Simulation summary

BEEF-vdW on rev-vdW-DF2 geometries predicts that an ordered monolayer of the alcohol C10H5F17O (R-OH → RO* + ½ H2, R = 1H,1H,2H,2H-perfluorodecyl) on bare Al(111) (3.63 molecules per nm², 1 per cell) (remark: this kind of calculation missed its lab check; such changes were mostly too negative; a thicker slab binds a little more weakly) has a change in work function on coating of 0.18 eV.